DFT results

Within r²SCAN+D3(BJ)-ATM, Mo incorporated on the Zr sublattice (MoZr) (15-fold site) in orthorhombic MgNZr3 (Cmcm) (sublattice concentration 1/18) is found to have a ΔE_sub of 1.60 eV.